Computed values

TlFe$_2$S$_3$ (thallium iron sulfide) [No. 11], (100) slab, outermost layer S, subsurface Tl / r2SCAN / sphere-integrated magnetic moment of the topmost iron atoms: 3.06 Bohr magnetons